DFT results

Q: What does DFT (r2SCAN) give for hexagonal Ba2Au3Zn in P6/mmm, hexagonal?
A: The bulk modulus B is 47 GPa.